First-principles data

crystal	space group	case	theory	remark	defect formation energy [eV]
Ba1 Cu1 Pd1 Sb2	P4/nmm	neutral interstitial C atom (C$_{i}$), 30 atoms per supercell, pure elements as reference	r²SCAN+SOC	doubtful: it includes the strain energy of another functional's geometry	3.0
Bi1 Pt2 Sb1	P-6m2	neutral Pt monovacancy (VPt), 32 atoms per supercell, pure elements as reference	r²SCAN+SOC	doubtful: it includes the strain energy of another functional's geometry	0.3
Al2 Ba1 La1 O6	Fm-3m	neutral O monovacancy (VO), 40 atoms per supercell, pure elements as reference	hybrid DFT (HSE06)	doubtful: it includes the strain energy of another functional's geometry	-1.6
Bi2 I1 O4 Yb1	P4/mmm	neutral Bi monovacancy (VBi), 32 atoms per supercell, pure elements as reference	LAK	doubtful: it includes the strain energy of another functional's geometry	8.0
F5 Sr1 Ti1	C2/c	neutral Ti monovacancy (VTi), 28 atoms per supercell, pure elements as reference	DFT-PBEsol	-	2.8
ordered In$_{0.75}$Al$_{0.25}$P$_{0.5}$Sb$_{0.5}$	Amm2	neutral antisite Al on the In sublattice (AlIn) (site 2 of 2), 32 atoms per supercell, pure elements as reference	DFT (r2SCAN)	-	-0.3
Ru2Rh	P-3m1	neutral Ru vacancy (next to 12 Ru), 54-atom cell, Rh-rich	hybrid DFT (HSE06)	doubtful: it includes the strain energy of another functional's geometry	3.1
Si2 Ta3	P4/mbm	neutral Ta monovacancy (VTa) (6-fold site), 30-atom supercell, Si-rich conditions	PET-MAD-S 1.6 (machine-learned potential)	-	1.2